1. Li5TaO5 (C2/m), (010)-oriented surface, top layer Li5TaO5, then Li5TaO5: r²SCAN calculated gap at face 4.18 eV
2. Zr8N5 (P-4m2), (001)-oriented surface, top layer Zr, then 2 N: r²SCAN work function 2.35 eV
3. MgNb2O6 (Pbcn), Nb on Mg's site: HSE (remark: further charges may be stable) transition level above valence band (+3/+2) 3.43 eV, transition level below conduction band (+3/+2) 1.87 eV, transition level above valence band (+2/+1) 3.97 eV, transition level below conduction band (+2/+1) 1.34 eV, transition level above valence band (+1/0) 4.33 eV, transition level below conduction band (+1/0) 0.98 eV
4. RbYO2 (R-3m), self-trapped hole: r²SCAN trapping energy 0.51 eV, level above valence band 1.40 eV, distortion energy 0.89 eV
5. AlN, vacancy–C complex (VAl–CN): HSE (remark: C_N–v_Al(+4) can rearrange into a lower defect; C_N–v_Al(+4) may not be converged; C_N–v_Al(+3) can rearrange into a lower defect; C_N–v_Al(+3) may not be converged; C_N–v_Al can rearrange into a lower defect) transition level above valence band (+4/+3) 0.87 eV, transition level below conduction band (+4/+3) 4.73 eV
6. PrMoO4Br (P-1), (001)-oriented surface, top layer O, then Br and Mo, from the bulk band edges: r²SCAN (remark: 4f levels left out) electron affinity 5.20 eV
7. Ta12NbO33 (C2), (110)-oriented surface, top layer O, then half a plane of O and O and, on the other side, top layer half a plane of O, then 2 O and Ta: r²SCAN mean surface energy 0.93 J/m², mean tensile surface stress averaged over directions 3.1 N/m
8. BeZnSi2As4 (I-4), Si monovacancy (VSi), site 2b, x/a = 0, y/b = 0, z/c = 0.5: r²SCAN with HSE06 band edges (remark: further charges may be stable) transition level above valence band (-2/-3) 1.35 eV, transition level below conduction band (-2/-3) 0.41 eV
9. KTaS5 (P21/c), N on S's site, site 4e at 0.11 0.73 0.74, in the growth that favours it most: r²SCAN with HSE06 band edges formation energy with Fermi level in mid gap 2.51 eV
10. Cu2CdSnTeSe3 (Cm), H interstitial (H_{i}): r²SCAN+rVV10 with HSE06 band edges (remark: further charges may be stable) transition level above valence band (+1/-1) 0.58 eV, transition level below conduction band (+1/-1) 0.02 eV
11. ZnSb2O4 (P42/mbc), F on O's site, site 8h at 0.14 0.4 0: HSE transition level above valence band (+1/0) 3.32 eV, transition level below conduction band (+1/0) 0.30 eV, transition level above valence band (0/-1) 3.48 eV, transition level below conduction band (0/-1) 0.15 eV
12. SrZn2Sb2 (P-3m1), La on Sr's site, in the growth that favours it most: r²SCAN+rVV10 with HSE06 band edges formation energy with Fermi level in mid gap 0.35 eV